Simulation summary

BaTiO3 (perovskite, 8 f.u. cell, 7 Hf in place of Ti), SG P4/m, 1 SQS cell, unstressed
functional: GGA-PBEsol
remark: not checked against measurements; its symmetry isn't settled
theoretical E_gap: 2.9 eV

anatase TiO2 with 2 Nd for Ti and 1 O vacancy in 12 formula units, lowest arrangement found, stress-free, space group P1
functional: HSE06 on r²SCAN+rVV10 geometries
remark: not checked against measurements; the anatase cell is partly reconstructed; 4f levels left out
theoretical E_gap: 4.5 eV

bare W(110) surface, C atom (bonded to 3 H and N; one of 6 alike) of intact adsorbed HfCp(NMe2)3, adsorbed at a surface density of 0.88 × 10¹⁴ per cm²
functional: r²SCAN+rVV10
smallest bond length d(C–H): 1.09 Å
maximum bond distance r_max(C–H): 1.11 Å
bond length d(C-N): 1.47 Å
vertical offset Δz from the highest non-H atom of the pre-adsorption surface: 2.9 Å

clean C54 TiSi2(001) surface, N atom (bonded to 2 H and N, and to Ti of the surface) of intact adsorbed N2H4, adsorbed at a surface density of 0.64 × 10¹⁴ per cm²
functional: RPBE ΔSCF on r²SCAN+rVV10 geometries
remark: not checked against measurements; the thin slab distorts; the surface is metastable, as it has a lower form
N 1s core-electron binding energy shift (ΔCEBE) from N attached to 2 H and another N in an isolated N2H4 molecule, with the adsorbate-free slab's work function added: -1.21 eV

single Rh adatom at a densely packed step edge of Ir(100)
functional: transition-state theory on PBEsol with r²SCAN+rVV10's prefactor
remark: the same calculation in r2SCAN+rVV10 missed its lab check on barriers; the prefactor is assumed, and may be tenfold off
kex,down per path (T = 25 °C): 2.7e-15 s⁻¹
kex,down per path (T = 100 °C): 7.3e-10 s⁻¹
kex,down per path (T = 250 °C): 0.0011 s⁻¹
kex,down per path (T = 400 °C): 3.1 s⁻¹

amorphous In-Ga-Zn oxide (In:Ga:Zn = 1:3:2), Zn atom (bonded to 4 O; 2.58 Å from the defect) at interstitial H (charge -1; as a hydroxyl; nearest metals Zn at 2.6 Å, In at 2.6 Å, In at 2.7 Å, Ga at 3.0 Å and Ga at 3.1 Å)
functional: r²SCAN
remark: not checked against measurements; a learned potential made the glass; metals trap two of the electrons, and in HSE06 such forms are almost never as stable as charge +1; without the cell's charged background, about 0.2 eV higher per unit of positive charge; with the core hole its sign may differ
initial-state ΔBE(Zn 1s) vs. the Zn mean in the defect-free film: 0.07 eV
initial-state Zn 1s core-level binding energy shift relative to the same atom in the defect-free structure: -0.11 eV

C-doped Ir(111)/bcc Ta(110) coincidence interface, solute coverage 1 atom per 0.77 nm², 6:5 coincidence cell, 19.5° rotation, Ta strained 0.8% and -1.3%
functional: GGA-PBEsol
remark: not checked against measurements; an idealized interface, with no sites tried inside the Ta
ΔE_seg for the lowest-energy segregation site, bulk Ir interstitial reference (negative = attractive): -2.54 eV

amorphous Ga-Zn oxide (Ga:Zn = 5:1), Ga atom (neighbours O at 1.83, 1.92 and 1.96 Å; H at 2.19 Å; nearest metal Ga at 2.87 Å; 1.34 Å from the defect) with the most spin in its sphere at an O vacancy holding one H (charge 0; as H on metal; the missing O was bonded to 3 Ga; nearest metals Ga at 1.3 Å, Ga at 1.7 Å, Ga at 2.8 Å, Ga at 3.3 Å and Ga at 3.5 Å)
functional: r²SCAN
remark: a learned potential made the glass; this form is never the stable one in HSE06
Ns↑ − Ns↓ in the atom's PAW sphere: 0.088 electrons
p-orbital spin population in the atom's PAW sphere: 0.073 electrons
d contribution to the atomic spin moment inside the PAW sphere: 0.009 electrons

MoF6 adsorbed on Mo(110) with an F precoverage of 7.1 nm⁻², lateral cell area: 1.12 nm²
functional: RPBE//rev-vdW-DF2
remark: the same calculation in rev-vdW-DF2 missed its lab check on clean surfaces; the layer rearranges into a higher form than its reference, and a lower one may exist; an adsorbed state may be short-lived
adsorption energy ΔE_ads (exothermic negative): -0.58 eV
change in E_ads with respect to the pristine surface (positive = less strongly bound): 0.88 eV

Al2O3(0001) (α phase, clean surface), surface Al atom (bonded to 2 O, and to 2 F of the adsorbate; 0.9 Å above the adsorbate-free surface's top heavy atom) beside the adsorbed product of the step MoF6 → MoF5* + F*, adsorbed at a surface density of 0.73 × 10¹⁴ per cm²
functional: PBEsol ΔSCF on r²SCAN+rVV10 geometries
remark: its lab check passed, but had no case like this; its calibration, in a metal, may not carry over; the product may have lower forms
BE(Al 2p3/2) relative to E_vac of the surface prior to adsorption (single-line experimental calibration): 78.68 eV

amorphous InGaZnO4 with a low mass density of 5.53 g cm⁻³, Zn atom (with a share of the trapped electrons; neighbours O at 1.96, 2.09 and 2.34 Å; nearest metal Zn at 2.49 Å; 2.47 Å from the defect) at interstitial H (charge -1; as a hydroxyl; nearest metals Ga at 2.4 Å, Zn at 2.5 Å, Zn at 2.5 Å, Zn at 2.9 Å and Ga at 3.1 Å)
functional: HSE06 on r²SCAN geometries
remark: such values missed their lab check; a learned potential made the glass; it may ionize in a larger cell; metals trap two of the electrons, and in HSE06 such forms are almost never as stable as charge +1; includes a lasting rearrangement of the glass; the sign means little, as η is near 1
C_Q(⁶⁷Zn): -31.6 MHz
quadrupole asymmetry parameter η: 0.98

a free-standing (0001) film of 4 cation layers cut from hexagonal (P-3m1) La2O3, indexed on a 3.9 × 3.9 × 6.1 Å cell, in-plane lattice relaxed, with areas as cut, bare
functional: r²SCAN+rVV10
remark: not checked against measurements; the k-mesh can miss a band edge
χ (bulk CBM, two-surface average): 1.54 eV

wurtzite ZnO:In with 12.5% cation-site substitution and 6.25% of cation sites vacant for charge compensation, fully relaxed, single Zn39In6O48 SQS
functional: HSE
remark: not checked against measurements
static dielectric constant perpendicular to c at fixed strain: 8.40
static k value along c at fixed strain: 10.48

O vacancy near the interface of the (001) face of monoclinic HfO2 on amorphous SiO2, 1.9 Å from interface 2 in a-SiO2, coordinated by 2 Si
functional: r²SCAN
remark: one site in one model; a metastable level in HSE06; the same calculation in HSE06 missed its lab check
(+1/0) charge transition level above the VBM of monoclinic HfO2: 0.43 eV

β-Si3N4 (P63/m), Pb on Si's site
functional: r²SCAN
distance between Pb and its nearest neighbor N in the 0 charge state: 2.03 Å
Pb off-site displacement, q = 0: 0.11 Å
distance between Pb and its nearest neighbor N in the -2 charge state: 2.23 Å
Pb off-site displacement, q = -2: 1.93 Å

the gas-phase reaction Mo(CO)5(PH3) → Mo(CO)4(PH3) + CO
functional: r²SCAN-D4//PBE0-D3(BJ)
remark: this method missed its lab check
bond-breaking enthalpy at 298 K: 173.5 kJ mol⁻¹

otherwise H-covered Si(110), cell's unreacted Si-H bonds (7, held in place) around the step SiHCl3(g) → SiCl3* + H* (at two bonded surface atoms (bare Si and bare Si)), 1.3 nm² cell
functional: PBEsol Born charges
remark: not checked against measurements; the product may have lower forms; rough, from few k-points
total infrared stretching intensity after the reaction step, polarised perpendicular to the surface: 33 km/mol

(0001) face of ruthenium with 25% of its hcp hollows filled by oxygen in a 2×2 superstructure, Si atom (bonded to 3 H and N) of intact adsorbed SiH3(NMe2), adsorbed at a surface density of 0.99 × 10¹⁴ per cm²
functional: r²SCAN on r²SCAN+rVV10 geometries
remark: at best metastable, as a reacted form is lower
ground-state Bader charge of Si: 2.69 e
Bader charge of Si with the core hole (hole charge included): 1.84 e
extra electrons in the adsorbate's Bader volumes with the core hole relative to the ground state (overestimate of charge transfer): 0.44

amorphous In-Ga-Zn-O (In:Ga:Zn = 3:1:1), O atom (bonded to 4 In; 3.08 Å from the defect) at an O vacancy holding one H (charge -1; as H on metal; the missing O was bonded to 3 In; nearest metals In at 1.8 Å, In at 2.0 Å, In at 2.5 Å, Zn at 2.6 Å and In at 3.6 Å)
functional: r²SCAN
remark: not checked against measurements; a learned potential made the glass; metals trap two of the electrons, and in HSE06 such forms are almost never as stable as charge +1; without the cell's charged background, about 0.2 eV higher per unit of positive charge; with the core hole its sign may differ
initial-state ΔBE(O 1s) vs. the O mean in the defect-free film: 0.12 eV
initial-state O 1s core-level binding energy shift relative to the same atom in the defect-free structure: -0.12 eV

hydroxylated monoclinic HfO2(-111), with 2.3 terminal OH and 2.3 bridging OH per nm², surface Hf atom (bonded to 6 O, and to O of the adsorbate; 1.8 Å below the adsorbate-free surface's top heavy atom; one of 2 alike) beside reacted BuPO3H2 (split into C4H10O3P (on Hf) and H (on O)), coverage 0.76 per nm²
functional: PBEsol ΔSCF on r²SCAN+rVV10 geometries
remark: its lab check passed, but had no case like this; its calibration, in a metal, may not carry over; other products may be lower; less sure for a transition metal in a compound
BE(Hf 4f7/2) relative to E_vac of the surface prior to adsorption (single-line experimental calibration): 21.08 eV

the third transition state in the aqueous cleavage of the Ge-Si bond of GeF3-SiH3 (a cluster model of SiGe) by HF2⁻, 3 further explicit waters, etchant at 1 mol/L, associative path; at this point: Ge-Si breaks and H transfer
functional: B3LYP-D4/C-PCM
d(Ge–Si) for the bond to the leaving group: 2.793 Å
absolute value of the imaginary frequency: 1380 cm^-1

amorphous SiO2 with 4.1 OH per nm², reaction O-H* + O-Zr(NEtMe)3* → (O)2Zr(NEtMe)2* + HNEtMe (later ligand exchange; following O-H* + Zr(NEtMe)4 → O-Zr(NEtMe)3* + HNEtMe; the grafted Zr is bonded to one O of the surface), 1.45 nm² cell
functional: ωB97M-V//r²SCAN+rVV10
remark: not checked against measurements; one patch of a glass that a learned potential made
reaction energy to the separated products at the best site found: -0.15 eV

amorphous In-Ga-Zn-O (In:Ga:Zn = 1:1:4), O atom (bonded to 1 Ga and 3 Zn; to 1 Ga and 2 Zn without the defect; 3.20 Å from the defect) at interstitial H (charge +1; as a hydroxyl; nearest metals Zn at 2.4 Å, Zn at 2.4 Å, Zn at 2.5 Å, Zn at 2.7 Å and Zn at 2.8 Å)
functional: r²SCAN
remark: not checked against measurements; a learned potential made the glass; without the cell's charged background, about 0.2 eV higher per unit of positive charge; with the core hole its sign may differ
initial-state ΔBE(O 1s) vs. the O mean in the defect-free film: -0.15 eV
initial-state O 1s core-level binding energy shift relative to the same atom in the defect-free structure: 0.30 eV

PtSi (platinum monosilicide) (Pnma), oxygen at an interstitial site
functional: GGA-PBEsol
remark: the crystal distorts easily, so it may depend on the cell; may depend on the cell's size
relaxation volume V_rel calculated with a supercell of 192 lattice sites: 10.8 Å^3
minimum interatomic distance between the defect atom and Si: 1.66 Å
net atomic charge of the O defect atom from Bader analysis: -1.61 e